With HISS, we obtain for orthorhombic Hf2Zr2CrN5 [Immm] (moments aligned ferromagnetically) a density of states within about 0.4 eV of the Fermi energy of 0.210 states/eV per atom, a spin polarization near the Fermi level of -1.34 % and a max. atomic spin moment m_s of 3.061 μB.
With SG4, we obtain for Ca3Ni8In [R3m] (at 20 GPa) a mean atomic volume of 13 A^3/atom.